| Compound | Case | Functional | Remark | Work function of the bare surface [eV] |
|---|---|---|---|---|
| bare (100)-oriented copper surface | ordered monolayer of the thiol C12H26S (R-SH → RS* + ½ H2, R = dodecyl), 5.26 molecules per nm², 2 per cell | rev-vdW-DF2 | not checked against measurements | 4.82 |
| bare Mo(110) | ordered monolayer of the phosphonic acid C4H11O3P (R-PO(OH)2 → RPO3* + H2, R = butyl), 3.58 molecules per nm², 1 per cell | optB88-vdW on rev-vdW-DF2 geometries | not checked against measurements; noisy by about 0.05 eV | 4.85 |